Q: What does r2SCAN give for a (221) slab of B1 C4 Cu1 N4 [#215] (remark: perhaps lowered by a distortion)?
A: The surface formation energy is 0.36 J/m².

Q: What does r2SCAN+rVV10 give for the (111) surface of CF4 [C2/c]?
A: The surface formation energy is 0.10 J/m².

Task: estimate the PBEsol result for a (210) slab of Co1 Sn1 [#198] (non-spin-polarized).
Answer: surface formation energy 1.23 J/m²

Q: What does r2SCAN+rVV10 give for the (010) surface of Zn3SeS2 [Cc]?
A: The surface formation energy is 0.61 J/m².

Task: estimate the r2SCAN result for the (210) surface of antiperovskite Ca3BiN [Pm-3m].
Answer: surface formation energy 1.05 J/m²

Q: What does r2SCAN give for a (001) slab of Fe5 Mn3 [#65]?
A: The surface formation energy is 2.04 J/m².

Q: What does r2SCAN give for the (010) surface of SrNbO3 [Pnma]?
A: The surface formation energy is 1.31 J/m².

Q: What does r2SCAN+rVV10 give for a (100) slab of sulvanite Cu₃VS₄ [#215] (remark: may be polar)?
A: The surface formation energy is 0.87 J/m².

Q: What does r2SCAN give for a (110) slab of zircon-type ScVO₄?
A: The surface formation energy is 0.85 J/m².

Task: estimate the r2SCAN result for a (110) slab of As1 Cs3 S4 [#217] (remark: perhaps lowered by a distortion).
Answer: surface formation energy 0.52 J/m²

Q: What does r2SCAN give for a (310) slab of Ca1 Li2 Se4 Si1 [#121]?
A: The surface formation energy is 0.44 J/m².

Q: What does r2SCAN give for a (102) slab of Fe5 Si3 Zr1 [#123]?
A: The surface formation energy is 2.04 J/m².

Task: estimate the LDA result for a (110) slab of Al1 Au2 Sc1 [#225].
Answer: surface formation energy 1.36 J/m²

Q: What does r2SCAN+U give for a (100) slab of Mn1 O4 Rh2 [#227]?
A: The surface formation energy is 1.60 J/m².

Q: What does r2SCAN give for a (411) slab of Ag8 Rh1 [#139]?
A: The surface formation energy is 1.10 J/m².

Task: estimate the r2SCAN result for a (011) slab of Ni1 Pd1 Si2 [#26] (non-spin-polarized).
Answer: surface formation energy 1.63 J/m²

Q: What does r2SCAN+rVV10 give for a (011) slab of O4 Pb1 Sr2 [#55]?
A: The surface formation energy is 1.15 J/m².

Q: What does r2SCAN give for a (112̄0) slab of Ga1 Hf1 Ni1 [#189] (non-spin-polarized)?
A: The surface formation energy is 2.22 J/m².

Q: What does r2SCAN give for the (010) surface of Na2CN2 [C2/m]?
A: The surface formation energy is 0.35 J/m².

Task: estimate the r2SCAN+rVV10 result for a (112) slab of Ba8 H1 P5 [#82] (remark: may be polar).
Answer: surface formation energy 0.64 J/m²

Q: What does r2SCAN give for a (101̄0) slab of Pa1 Zn3 [#194]?
A: The surface formation energy is 1.30 J/m².

Task: estimate the r2SCAN result for a (112) slab of Mg1 Pt2 Si2 [#129].
Answer: surface formation energy 0.84 J/m²

Task: estimate the r2SCAN result for a (100) slab of Al1 Ba1 F1 O4 Sr2 [#140].
Answer: surface formation energy 1.05 J/m²

Q: What does r2SCAN give for a (110) slab of D022 TaNi₃ [#139] (non-spin-polarized)?
A: The surface formation energy is 2.95 J/m².

Task: estimate the r2SCAN result for a (001) slab of Ge3 Ti4 V1 [#140].
Answer: surface formation energy 1.84 J/m²

Q: What does r2SCAN+rVV10 give for a (112̄6) slab of Cd4 Te5 Zn1 [#160]?
A: The surface formation energy is 0.51 J/m².

Q: What does r2SCAN+rVV10 give for a (110) slab of Ge1 In2 Se1 [#122]?
A: The surface formation energy is 0.59 J/m².

Task: estimate the r2SCAN result for a (110) slab of O4 Pb1 Zr1 [#13].
Answer: surface formation energy 1.16 J/m²

Q: What does r2SCAN give for a (001) slab of In4 Li2 Nd3 [#38]?
A: The surface formation energy is 0.92 J/m².

Task: estimate the r2SCAN result for a (101) slab of Ba2 Rh3 Sn5 [#72].
Answer: surface formation energy 0.77 J/m²

Task: estimate the r2SCAN result for the (100) surface of PdAs2 [C2/c].
Answer: surface formation energy 0.84 J/m²

Q: What does r2SCAN give for a (100) slab of skutterudite NiP₃ (non-spin-polarized)?
A: The surface formation energy is 0.88 J/m².